| crystal | space group | system | functional | remark | result |
|---|---|---|---|---|---|
| monoclinic BaCuBiTe3 (0 1 0) | No. 11 | film thickness 4.4 Å | r²SCAN | - | γ_surf 0.31 J/m² |
| tetragonal Pd3CuGa2 (1 1 0) | No. 123 | film thickness 8.9 Å | HSE06 | doubtful: it includes the strain energy of another functional's geometry | γ_surf 1.03 J/m² |
| tetragonal SrAl2Te4 | No. 125 | Mg at the Al position (site 2 of 2), on 1 of 8 sublattice sites | HSE06 | - | calculated largest energy gap near the Fermi level 2.348 eV; calculated energy gap between occupied and unoccupied states 0.000 eV |
| CeSb | Fm-3m | (110) surface, 11.1 Å film | PBEsol | - | net magnetic moment μ 0.40 Bohr magnetons per atom |
| trigonal Ba3SrFe2O9 | No. 164 | neutral Fe vacancy, supercell size: 45 atoms | PBEsol+DMFT | not the ground state | largest paramagnetic-state d-shell local moment at long times 2.891 μB; instantaneous d-shell moment (maximum over sites) 3.157 μB |
| hexagonal LaZnAsN (11-20) | No. 186 | film thickness 8.0 Å | GAM | - | N(E) within ~0.2 eV of EF 0.773 states/eV per atom |
| AlPSSe3 | P1 | neutral Se-on-S antisite, 36-atom cell | DD-r²SCANH | - | calculated largest energy gap near the Fermi level 3.034 eV; calculated energy gap between occupied and unoccupied states 3.034 eV |
| rhombohedral Ti4VC2N3 | No. 160 | - | HISS | - | N(E) within ~0.4 eV of EF 0.273 states/eV per atom |